First-principles data

| compound | space group | case | method | softest optical mode frequency at q = 0 (negative if unstable) [cm^-1] |
|---|---|---|---|---|
| W3Mo3Al2C4 | P-3m1 | - | GGA-PBEsol | 42.69 |
| Fe2MnGd2 | Immm | at 5 GPa | GGA-PBEsol | 107.5 |
| SrMgZn2Ge2 | P-3m1 | -0.8% biaxial strain in the (0001) plane | r²SCAN | 51.36 |
| C4O6 | P2_1/c | at 4 GPa | rVV10 | -107.3 |